DFT results

Compound, Space group, Case, Functional, Remark, Substitution energy E_sub [eV]
Si4Ge3C, P-43m, "N dopant on a Ge site (NGe), 1-in-12 replacement", PET-OMat-S (machine-learned potential), -, 0.18
pentatantalum trisilicide, Fmmm, "Sb dopant on a Si site (SbSi) (10-fold site), 1-in-12 replacement", SevenNet-0 (machine-learned potential), -, 1.15
RbSn2AsBr2, P-6m2, "Se dopant on a Br site (SeBr), 1-in-8 replacement", DFT-LDA, doubtful: it includes the strain energy of another functional's geometry, 1.59
niobium monophosphide, I4_1md, "Si dopant on a P site (SiP), 1-in-18 replacement", r²SCAN, doubtful: it includes the strain energy of another functional's geometry, 1.68
LaB4C2, Amm2, "Hf substituting for La, 1 in 4", MACE-MPA-0 (machine-learned potential), -, 3.02
yttrium monoaluminate, Imma, "Sc dopant on an Y site (ScY), 1-in-8 replacement", GGA-PBE, -, 0.82
alpha-tungsten silicide, -, "Nb dopant on a W site (NbW), 1-in-9 replacement", GGA-PBEsol, -, -0.46
Sc2GaN3, P-3m1, "Zr substituting for Sc, 1 in 8", GGA-PBEsol, -, 0.32